Simulation summary

formula	system	theory	remark	infrared intensity (per cell, field normal to the surface) [km/mol]
Si(100)-(2×1) with coadsorbed NH2 and H (one pair per dimer, all NH2 along one edge of the dimer row)	band of the antisymmetric N-H stretch of weakly hydrogen-bonded NH2 bonded to Si (one mode per cell) at the reacting site after the step N-H* + MoO2Cl2 → N-MoO2Cl* + HCl, cell area 1.2 nm²	DFT (PBEsol)	not checked against measurements; the product may have lower forms	1.4
Q³ α-cristobalite SiO2(101) surface (4.9 SiOH nm⁻²)	band of the antisymmetric Si-O stretch of O bonded to two Si (one mode per cell) at the reacting site after the step O-H* + Si(nPr)(OMe)3 → O-Si(nPr)(OMe)2* + MeOH, cell area 1.6 nm²	rev-vdW-DF2	not checked against measurements; the product may have lower forms	190